First-principles data

When Dy2S3 (Pnma) (at the r2SCAN geometry) is calculated with r²SCANh (remark: 4f levels left out), the calculated band gap is 1.56 eV. In experiments on it, the band gap is 1.77 eV (orthorhombic). We ran r²SCAN+rVV10 on CuNb3O8 (P21/c) and found that its cohesive energy is 6.55 eV per atom.